At the r2SCAN meta-GGA level, MoW2S6 (Cm) (remark: doubtful: it includes the strain energy of another functional's geometry) shows a mixing energy relative to MoS₂ and WS₂ in the R3m structure of -1.821 meV per atom.